Simulation summary

- SbTe5 in P2/m, monoclinic, biaxial ε_∥ = +1%, (001) plane: PET-OMAD-S (machine-learned potential) mean atomic volume 31.4 A^3/atom